r2SCAN gives Sr3VO6 (Cmc21) an E_form of -2.87 eV per atom. r2SCAN+rVV10 gives AgSbSe2 (R-3m) an E_form of -0.22 eV per atom. Experimentally, AgSbSe2 (Fm-3m) has a formation enthalpy of -91 kJ/mol, or -0.236 eV/atom (298 K, EMF). r2SCAN gives LiCo3Ga4 (Pmmm) an E_form of -0.18 eV per atom. r2SCAN predicts that walstromite (BaCa2Si3O9) has an E_form of -3.27 eV per atom. HSEsol predicts that Pb7GeO16 (Immm) has an E_form of -0.92 eV per atom. HSE06+D3 gives AgIn2AsTe2 (I-4m2) an E_form of -0.28 eV per atom. HSE06 predicts that GeSiTe3 (R-3) has an E_form of -0.10 eV per atom. r2SCAN+rVV10 gives SiAs4Se8 (C2) an E_form of -0.14 eV per atom.